When a (0001)-oriented Pt3Al2 surface in P63/mmc (19.4 Å film) is calculated with HSE06, the work function is 4.80 eV.

We ran BEEF-vdW on a (010)-oriented Sr3In4Ge2 surface in C2/m (9.2 Å film) and found that its work function is 3.86 eV.

We ran r2SCAN+SOC on a (101)-oriented Ti2Ag surface in I4/mmm (14.1 Å film) and found that its work function is 3.36 eV.

When a (100)-oriented Ga2Al3O8 surface in C2/m (13.5 Å film) is calculated with PBEsol, the work function is 6.96 eV.

When the (110) surface of TiWMoAl in F-43m (4.4 Å film) is calculated with SOGGA, the work function is 4.52 eV.

We ran PBEsol on a (10-10)-oriented YAu4Zn3 surface in R-3m (3.8 Å film) and found that its work function is 4.40 eV.

We ran LDA on a (110)-oriented Mn2RuSn surface in F-43m (6.4 Å film) and found that its work function is 4.70 eV.

When a (001)-oriented PtPd8Sn2 surface in Immm (5.9 Å film) is calculated with HSE06, the work function is 4.83 eV.